We ran MACE-MPA-0 (machine-learned potential) on WRu (space group #74) and found that its energy relative to the R-3m order is -47.66 meV/atom.
We ran DFT-PBEsol on AgIn (space group C2/m) (remark: doubtful) and found that its energy relative to the R-3m order is -2.321 meV/atom.
When AlCu (space group Fd-3m) is calculated with DFT-PBE, the energy relative to the R-3m order is 45.38 meV/atom.
We ran DFT-r2SCAN on PdAu (space group Imma) and found that its energy relative to the R-3m order is -9.722 meV/atom.
When Ag₂ClBr (space group #227) is calculated with GFN1-xTB (tight binding), the energy relative to the R-3m order is 0.303 meV/atom.
When TaWC₂ (space group #74) is calculated with DFT-PBE, the energy relative to the R-3m order is 7.403 meV/atom.
When CoNiSi4 (space group P4/mmm) is calculated with GFN1-xTB (tight binding), the energy relative to the R-3m order is -4.108 meV/atom.
When MgAl (space group #227) is calculated with DFT-PBEsol (remark: doubtful), the energy relative to the R-3m order is 11.82 meV/atom.
When Sn₂SSe (space group #227) is calculated with revPBE, the energy relative to the R-3m order is -0.009 meV/atom.
When NiFe (space group #227) is calculated with RPBE (remark: doubtful: it includes the strain energy of another functional's geometry), the energy relative to the R-3m order is -0.878 meV/atom.
We ran MACE-MPA-0 (machine-learned potential) on CoFe (space group #227) and found that its energy relative to the R-3m order is -0.293 meV/atom.
When SnGeTe2 (space group Fd-3m) is calculated with PET-OMAD-S (machine-learned potential), the energy relative to the R-3m order is 0.165 meV/atom.
We ran DFT (LDA) on CoCu (space group #227) (remark: doubtful: it includes the strain energy of another functional's geometry) and found that its energy relative to the R-3m order is -7.788 meV/atom.
We ran r2SCAN+rVV10 on MgZnO₂ (space group #227) (remark: doubtful: it includes the strain energy of another functional's geometry) and found that its energy relative to the R-3m order is -0.105 meV/atom.
When B2 CoAl (space group #221) is calculated with MACE-MPA-0 (machine-learned potential), the energy relative to the R-3m order is -348.2 meV/atom.
When TiNbC₂ (space group #123) is calculated with DFT-PBE (remark: doubtful: it includes the strain energy of another functional's geometry), the energy relative to the R-3m order is 0.049 meV/atom.
When NaBiSe₂ (space group #123) is calculated with DFT-r2SCAN (remark: doubtful: it includes the strain energy of another functional's geometry), the energy relative to the R-3m order is 113.6 meV/atom.
We ran revPBE on HfZrC₂ (space group #123) (remark: doubtful: it includes the strain energy of another functional's geometry) and found that its energy relative to the R-3m order is 0.363 meV/atom.
When FeCoSi₄ (space group #74) is calculated with WC (remark: doubtful: it includes the strain energy of another functional's geometry), the energy relative to the R-3m order is 2.201 meV/atom.
When PtAu (space group #227) is calculated with DFT-PBEsol (remark: doubtful), the energy relative to the R-3m order is 0.946 meV/atom.
When LiInTe2 (space group P4/mmm) is calculated with DFT-r2SCAN (remark: doubtful: it includes the strain energy of another functional's geometry), the energy relative to the R-3m order is 69.45 meV/atom.
We ran AM05 on MgZnSe₂ (space group #123) and found that its energy relative to the R-3m order is -6.038 meV/atom.
We ran DFT-PBEsol on Pb₂SSe (space group #74) and found that its energy relative to the R-3m order is 4.777 meV/atom.